We ran PBEsol at r²SCAN's lattice on B on Si's site next to Ga on Si's site in 4H-SiC [P63mc] (4H polytype, charge -1, C1 symmetry) and found that its bond length B-C (the shortest at the defect, 96-site cell, one k-point) is 1.687 Å.